Computed values

RuCp2 adsorbed on Ru(0001) precovered with 10.1 H per nm², 1.59 nm² cell by rev-vdW-DF2 (remark: the search may have missed a lower arrangement of the layer) -> Bader charge on the adsorbate (net) 0.12 e, work function change upon adsorption, ΔΦ -1.23 eV, highest harmonic vibrational frequency of the adsorbate 3157 cm-1
silanol-terminated SiO2 (α-cristobalite, (101) face) with 4.9 single ≡Si–OH sites per nm², C atom (in C7H12NZr; bonded to 3 H and N; one of 2 alike) of the adsorbed product of the step O-Zr(C5H5)(NMe2)2* → O-ZrH(C5H5)(NMe2)* + MeN=CH2 (earlier: ZrCp(NMe2)3 binds at O-H and loses NMe2 as HNMe2), coverage 0.61 per nm² by HSE06 ΔSCF on r2SCAN+rVV10 geometries (remark: its lab check passed, but had no case like this; the product may have lower forms) -> C 1s BE (vs. E_vac of the adsorbate-free surface, one-point calibration to experiment) 290.92 eV
amorphous InGaZnO4 generated with a cooling rate of 3 K/ps, Ga atom (bonded to 5 O; 4.00 Å from the defect) at interstitial H (charge -1; as a hydroxyl; nearest metals Ga at 2.4 Å, Ga at 2.4 Å, In at 2.6 Å, In at 2.7 Å and In at 2.9 Å) by r²SCAN (remark: not checked against measurements; a learned potential made the glass; metals trap two of the electrons, and in HSE06 such forms are almost never as stable as charge +1; without the cell's charged background, about 0.2 eV higher per unit of positive charge; with the core hole its sign may differ) -> ΔE_B(Ga 1s, initial state) with respect to the pristine-film Ga average 0.00 eV, Ga 1s binding energy shift in the initial-state approximation, relative to the same atom without the defect 0.05 eV
monoclinic HfO2 (space group P21/c, #14), carbon substituting for oxygen next to carbon substituting for oxygen, charge +1, at a 3-fold site of O, C1 symmetry, atom: one of the defect's two C, with 1 C and 3 Hf as neighbours by r²SCAN -> largest principal self-force constant with all other atoms frozen 60.8 eV/Å², on-site force constant along the intermediate principal axis (all other atoms fixed) 14.2 eV/Å², on-site IFC (softest axis, other atoms fixed) 6.65 eV/Å²